Computed values

Calculations on the Sn–C complex ($\mathrm{Sn_{Si}}$–$\mathrm{C_{i}}$) in elemental silicon (charge +1, spin 1/2, about Cs symmetry, nucleus: Si with 4 Si at 2.31 to 2.36 Å, 3.39 Å from the atom with the most spin, mean of 2 alike) with DD-PBE0 on HSE06 geometries (remark: sensitive to the k-mesh) yield a spin-up minus spin-down electron count in the atom's Voronoi cell of 0.036 electrons.
Calculations on Zn on Si's site in 4H-SiC (P63mc) (4H polytype, charge 0, spin 1, on the hexagonal site of Si, about Cs symmetry, nucleus: Si with 4 C at 1.85 to 1.89 Å, 1.85 Å from the atom with the most spin, mean of 2 alike) with DD-PBE0 on HSE06 geometries yield a spin-up minus spin-down electron count in the atom's Voronoi cell of 0.006 electrons.